Simulation summary

Calculations on orthorhombic ordered Cd$_{0.4}$Zn$_{0.6}$O in Imm2 with DD-r2SCANH yield a theoretical E$_{g}$ (direct) of 1.866 eV. As measured, Cd0.4Zn0.6O (alloy, wurtzite, P63mc) has an optical gap of 2.95 eV (direct, electrodeposited polycrystalline film, optical transmission).
With HSE12, we obtain for monoclinic BeCdSe$_{2}$ in Cm a theoretical band-gap energy of 2.77 eV.
With PET-OMAD-S (machine-learned potential), we obtain for rhombohedral CdGa$_{4}$P$_{4}$Se in R3m (remark: without LO-TO splitting) a highest-frequency Γ mode without LO–TO splitting of 361 cm-1.
With r2SCAN meta-GGA, we obtain for FrGe2F5 in I4/mmm a formation energy per atom of -2.20 eV per atom.
Calculations on rhombohedral ordered Mg$_{0.4}$Hg$_{0.2}$Zn$_{0.4}$Se in R3m with HSE06 hybrid DFT yield a theoretical band-gap energy of 1.48 eV.
Calculations on SrV2PdS8 in P-3 with r2SCAN+D3(BJ) yield a formation energy per atom of -0.91 eV per atom.
With r2SCAN meta-GGA, we obtain for monoclinic CdN$_{6}$ in C2 a cell volume per atom of 14.3 Å3/atom.
With r2SCAN+D3(BJ), we obtain for YGeTe3 in P-31m a lowest zone-center optical phonon frequency (negative if imaginary) of 36.83 cm-1.
Calculations on cubic YAu$_{2}$Al in Fm$\bar{3}$m (with the lattice vectors of YAu$_{2}$In) with SCAN yield a density of states within about 0.2 eV of the Fermi energy of 0.419 states/eV per atom and an average electron speed at the Fermi level of 8.561 10⁵ m/s.
Calculations on cubic Ti$_{6}$In$_{2}$N in Fm$\bar{3}$m with HSE06 hybrid DFT yield a lowest zone-center optical phonon frequency (negative if imaginary) of -166.0 cm-1.
Calculations on tetragonal KBe$_{4}$Sb$_{3}$ in P4/mmm with HSE06 hybrid DFT yield an elastic Debye temperature θ$_{D}$ of 227.2 K.
With DFT-LDA, we obtain for tetragonal Sc$_{3}$Rh$_{2}$Zn in P4/mmm a cell volume per atom of 16.3 Å3/atom.